Q: What does r2SCAN give for La3SiO2N3 [Fmm2]?
A: The 2p-projected electron count per O site in the occupied bands is 4.8, the centroid of the occupied O 2p PDOS (E_VBM = 0) is -3.86 eV, the 2p-projected electron count per N site in the occupied bands is 4.1 and the centroid of the occupied N 2p PDOS (E_VBM = 0) is -2.23 eV.

Q: What does r²SCAN+U+rVV10 give for Ti6CBr12 [P-1]?
A: The effective hole mass along a direction 9 degrees from the crystallographic b axis is 13 mₑ.